Computed values

| compound | space group | method | result |
|---|---|---|---|
| Ti2Nb4Al3C3 | C2/c | r2SCAN | nearest-neighbour Ti–C distance 2.13 Å; nearest-neighbour Nb–C distance 2.16 Å; nearest-neighbour Ti–Al distance 2.86 Å |
| RhB | No. 62 | r2SCAN | shortest B–B distance 1.96 Å; nearest-neighbour Rh–B distance 2.21 Å |